{"compound": "GeBiInTe4", "system": "sheet, +0.5% biaxial strain in its plane", "method": "GLLB-SC", "computed band-gap energy [eV]": 0.9}
{"compound": "silicon carbide", "space_group": "P3m1", "method": "DFT-LDA", "computed band-gap energy [eV]": 0.0, "measured": "SiC (6H, P63mc): band gap 3.0 eV (300 K)"}
{"compound": "K2TlScBr6", "space_group": "Fm-3m", "system": "at p = 8 GPa", "method": "HSE06 hybrid DFT", "computed band-gap energy [eV]": 2.6}
{"compound": "TiSi5N8", "space_group": "I-4", "method": "RPBE", "computed band-gap energy [eV]": 2.9}
{"compound": "Ge7Si9", "space_group": "Pm", "system": "+2.4% biaxial strain in the (010) plane, other dimensions held", "method": "DFT (PBEsol)", "computed band-gap energy [eV]": 0.3}
{"compound": "TiSnSSe3", "system": "sheet, -1% uniaxial strain along a shortest lattice vector", "method": "HSE06 hybrid DFT", "computed band-gap energy [eV]": 0.0}
{"compound": "Sn2PtS5Se", "space_group": "Cm", "method": "HSE06@PBE", "computed band-gap energy [eV]": 1.4}
{"compound": "alpha-cristobalite SiO2", "space_group": "P41212", "system": "+2% uniaxial strain along [110]", "method": "revTPSS", "computed band-gap energy [eV]": 5.8, "measured": "unstrained SiO2 (amorphous, fused silica): band gap 9.0 eV (298 K)"}
{"compound": "GeSSe", "system": "free-standing 2D crystal, in the SnSSe lattice", "method": "BLYP", "computed band-gap energy [eV]": 0.5}
{"compound": "tetragonal PbTiO3", "space_group": "P4mm", "method": "PBE0", "computed band-gap energy [eV]": 3.6}
{"compound": "Cs2SnPbCl3Br3", "space_group": "Pm", "system": "at p = 3 GPa", "method": "PBE+D3(BJ)", "computed band-gap energy [eV]": 1.2}
{"compound": "Sc2TaNbO8", "space_group": "P2", "method": "HSE06 hybrid DFT", "computed band-gap energy [eV]": 5.3}
{"compound": "BeSnCTe", "space_group": "I212121", "system": "at 4.5 GPa", "method": "DFT-LDA", "computed band-gap energy [eV]": 0.0}
{"compound": "SnSi2O6", "space_group": "C2", "method": "WC", "computed band-gap energy [eV]": 3.4}
{"compound": "SnMoSe2S2", "space_group": "P3m1", "method": "r2SCAN+rVV10", "computed band-gap energy [eV]": 0.0}
{"compound": "Ti2N2O", "space_group": "Cmc2_1", "system": "biaxial ε_∥ = -1%, (100) plane", "method": "rSCAN", "computed band-gap energy [eV]": 2.4}
{"compound": "AlB7N8", "space_group": "P-6m2", "method": "rev-vdW-DF2", "computed band-gap energy [eV]": 3.7}
{"compound": "SnSiO4", "space_group": "F222", "system": "-3% biaxial strain in the (001) plane, other dimensions held", "method": "HSE06@PBE", "computed band-gap energy [eV]": 4.2}
{"compound": "NiPtCuAl", "space_group": "F-43m", "method": "r2SCAN+rVV10", "computed band-gap energy [eV]": 0.0}
{"compound": "cubic BTO", "system": "biaxial ε_∥ = -3%, (110) plane", "method": "GW (G0W0 from PBE)", "computed band-gap energy [eV]": 3.0, "measured": "unstrained BaTiO3 (Pm-3m): band gap 3.41 eV (thermal gap from high-temperature equilibrium conductivity (above 600 C), conductivity minimum vs PO2)"}
{"compound": "Fe2CoPt", "space_group": "Pmmm", "system": "on the lattice of Fe2CoNi", "method": "DFT (PBEsol)", "computed band-gap energy [eV]": 0.0}
{"compound": "WAsBr", "system": "free-standing 2D crystal, under an in-plane biaxial strain of +0.5%", "method": "HSE06@PBE", "computed band-gap energy [eV]": 1.4}
{"compound": "lead selenide", "system": "free-standing 2D crystal", "method": "HSE06 hybrid DFT", "computed band-gap energy [eV]": 1.7}
{"compound": "ScInN2", "space_group": "P3m1", "method": "HSEsol", "computed band-gap energy [eV]": 2.4}